## CsFeMoF6 (C2)
r2SCAN+U results
formation enthalpy: -2.66 eV per atom

## monoclinic CsPb2Br5 (P2_1/c, No. 14)
r2SCAN+rVV10 results
formation enthalpy: -1.34 eV per atom

## GdLu3O6 (R3)
PBE results
formation enthalpy: -3.46 eV per atom

## orthorhombic LaCo3Ni2 (Cmmm, No. 65)
r²SCAN results
formation enthalpy: -0.05 eV per atom

## hexagonal CsScI3 (P6_3/mmc, No. 194)
r2SCAN+rVV10 results
formation enthalpy: -1.50 eV per atom

## orthorhombic SmMo2SiC (Cmcm, No. 63)
PBE results
formation enthalpy: -0.41 eV per atom

## RbFe2Cl6 (Fm-3m)
r2SCAN+U+rVV10 results
formation enthalpy: -1.31 eV per atom

## hexagonal KNaFe4O7 (P6_3mc, No. 186)
r²SCAN results
formation enthalpy: -1.71 eV per atom